According to r2SCAN+D3(BJ), a sheet of Sb4SeTe5 (space group C2/m) (1 layer) has an electron affinity χ of 4.3 eV.